Simulation summary

| crystal | case | theory | remark | log10 of the prefactor of the reaction from the adsorbed state in s⁻¹ at 250 °C | log10 of the rate constant from the adsorbed state in s⁻¹ at 250 °C |
|---|---|---|---|---|---|
| amorphous SiO<sub>2</sub> dried to 1.4 free OH per nm², with strained Si atoms exposed | reaction [C4H9S]* + HfCl4 → Cl* + [C4H9S]HfCl3 at a full inhibitor layer of butanethiol (bound by BuSH → C4H9S* + H*; 0.7 per nm²), 1.45 nm² cell, gas at 10 Pa | transition-state theory on r2SCAN+rVV10 | not checked against measurements; one patch of a glass that a learned potential made; the slab has a lower form; with estimated vibrations | 13.1 | -2.7 |